DFT results

Compound & System & Functional & Remark & Result \\
\hline
substitutional Ir on one Si site 1.5 Å below the Si-terminated IrSi(011) surface & b < a < c setting & rev-vdW-DF2 & this method missed its lab check on pure metals; a whole plane shifted sideways, so it may depend on the slab's size & energy to replace one silicon atom with iridium using the elemental solids as reservoirs 2.68 eV \\
cadmium telluride & Tc(Cd) center, N↑ − N↓ equivalent to 4 μB at q = +1 and 5 μB at q = 0 & HISS & the spin is unsure & mass-weighted lattice relaxation ΔQ between the +1 and 0 charge states 5.65 amu^½ Å; largest atomic displacement between the +1 and 0 charge states 0.17 Å \\
reaction Co(iPr-dad)2(g) + 2/3 Si3H8(g) → CoSi2(s) + 2 iPr-dad(g) + 8/3 H2(g) & iPr-dad: 1,4-diisopropyl-1,4-diazabutadiene & ωB97M(2) with measured sublimation enthalpies and rev-vdW-DF2's formation energy of the solid & the same calculation in ωB97M-V missed its lab check & ΔHr at 298 K -1.36 eV \\
dissociation of CH3* into CH2* and H* on the Si-terminated NbSi2(10-12) surface precovered with 11.7 Si atoms/nm² & slab cell with a surface area of 1.53 nm² & r2SCAN+rVV10//rev-vdW-DF2 & the same calculation in rev-vdW-DF2 missed its lab check on clean surfaces' barriers; the layer has a lower arrangement that the search missed & barrier height from the adsorbed reactant to the transition state 1.89 eV; reverse activation barrier from the separately adsorbed products 2.11 eV; ΔΔE_TS (covered − clean, each vs. gas phase) 0.56 eV \\